Formula & Space group & Functional & Remark & Formation energy from the elements [eV atom⁻¹] & expt. \\
\hline
monoclinic In3AlGaAs5 & Cm, No. 8 & PBE+D4 & doubtful: it includes the strain energy of another functional's geometry & -0.22 & - \\
monoclinic TaNbSi4 & P2, No. 3 & PBEsol & - & -0.62 & - \\
L12 Fe3Ge & - & PET-OMat-S (machine-learned potential) & - & -0.10 & - \\
tetragonal PbSnO2 & I-4m2, No. 119 & r2SCAN+D3(BJ) & doubtful: it includes the strain energy of another functional's geometry & -1.43 & - \\
trigonal Sb8Se3S & P3m1, No. 156 & PBE+D3(BJ) & - & -0.12 & - \\
rhombohedral CdBe4Au3 & R3, No. 146 & SCAN & doubtful: it includes the strain energy of another functional's geometry & -0.20 & - \\
cubic SrHfO3 & Pm-3m & PBE & - & -3.38 & SrHfO3 (Pnma): formation enthalpy = -426.26 kcal/mol (298 K) \\
rhombohedral NiHfO3 & R-3, No. 148 & PBE & - & -2.21 & - \\